Computed values

| formula | theory | shortest C–Al bond length between adsorbate and surface [Å] | maximum C–C bond distance in the adsorbate [Å] |
|---|---|---|---|
| CH3CCHCCH2 adsorbed on Al-terminated RuAl(100) | rev-vdW-DF2 | 2.00 | 1.51 |